DFT results

Calculations on amorphous silicon zirconium oxynitride (Si0.84Zr0.16O1.24N0.507) with r2SCAN+rVV10 (remark: a learned potential made the glass; this method failed its lab check; its conductivities tend to be low) yield an Allen-Feldman thermal conductivity at 100 K of 0.405 W/m-K, an Allen-Feldman thermal conductivity at 150 K of 0.585 W/m-K, an Allen-Feldman thermal conductivity at 200 K of 0.715 W/m-K, an Allen-Feldman thermal conductivity at 250 K of 0.812 W/m-K, an Allen-Feldman thermal conductivity at 400 K of 0.990 W/m-K and an Allen-Feldman thermal conductivity at 500 K of 1.05 W/m-K. With r2SCAN+rVV10, we obtain for amorphous Nb26Pb16Te58 oxide (remark: a learned potential made the glass; this method failed its lab check; its conductivities tend to be low) an Allen-Feldman thermal conductivity at 100 K of 0.295 W/m-K, an Allen-Feldman thermal conductivity at 150 K of 0.384 W/m-K, an Allen-Feldman thermal conductivity at 200 K of 0.446 W/m-K, an Allen-Feldman thermal conductivity at 250 K of 0.490 W/m-K, an Allen-Feldman thermal conductivity at 400 K of 0.563 W/m-K and an Allen-Feldman thermal conductivity at 500 K of 0.586 W/m-K. Calculations on amorphous silicon-hydrogen (95 at.% Si and 5 at.% H, ρ = 2.243 g/cm³) with r2SCAN+rVV10 (remark: a learned potential made the glass; this method failed its lab check; its conductivities tend to be low) yield an Allen-Feldman thermal conductivity at 100 K of 0.456 W/m-K, an Allen-Feldman thermal conductivity at 150 K of 0.595 W/m-K, an Allen-Feldman thermal conductivity at 200 K of 0.673 W/m-K, an Allen-Feldman thermal conductivity at 250 K of 0.719 W/m-K, an Allen-Feldman thermal conductivity at 400 K of 0.778 W/m-K and an Allen-Feldman thermal conductivity at 500 K of 0.794 W/m-K. With r2SCAN+rVV10, we obtain for amorphous Si75Ti25 oxide (remark: a learned potential made the glass; this method failed its lab check; its conductivities tend to be low) an Allen-Feldman thermal conductivity at 100 K of 0.468 W/m-K, an Allen-Feldman thermal conductivity at 150 K of 0.634 W/m-K, an Allen-Feldman thermal conductivity at 200 K of 0.746 W/m-K, an Allen-Feldman thermal conductivity at 250 K of 0.826 W/m-K, an Allen-Feldman thermal conductivity at 400 K of 0.971 W/m-K and an Allen-Feldman thermal conductivity at 500 K of 1.02 W/m-K. Calculations on amorphous Hf0.44Zr0.38Y0.18O1.91 with r2SCAN+rVV10 (remark: a learned potential made the glass; this method failed its lab check; its conductivities tend to be low) yield an Allen-Feldman thermal conductivity at 600 K of 1.05 W/m-K. Calculations on amorphous Se0.63Sb0.32Ge0.05 with r2SCAN+rVV10 (remark: a learned potential made the glass; this method failed its lab check; its conductivities tend to be low) yield an Allen-Feldman thermal conductivity at 600 K of 0.168 W/m-K. Calculations on amorphous Hf0.5Al0.28Si0.22O1.86 with r2SCAN+rVV10 (remark: a learned potential made the glass; this method failed its lab check; its conductivities tend to be low) yield an Allen-Feldman thermal conductivity at 600 K of 0.891 W/m-K. With r2SCAN+rVV10, we obtain for amorphous Si71H29 at 2.056 g/cm³ (remark: a learned potential made the glass; this method failed its lab check; its conductivities tend to be low) an Allen-Feldman thermal conductivity at 600 K of 0.598 W/m-K.